IrNiSi (space group P4/nmm)
functional: PET-OMat-S (machine-learned potential)
elastic constant C44: 86.69 GPa
Poisson's ratio (Hill average): 0.348
longitudinal speed of sound in a polycrystal: 5.093 km/s
transverse speed of sound in a polycrystal: 2.456 km/s
elastic Debye temperature: 353.3 K